Calculated properties

Q: What does DFT (PBEsol) give for Zr2Ni3P3 (space group Pnma)?
A: The phonon-limited resistivity at 300 K is 78.0 μΩ cm.

Q: What does PBEsol + spin-orbit coupling give for TiTaC2 (space group R-3m)?
A: The phonon-limited resistivity at 300 K is 14.0 μΩ cm.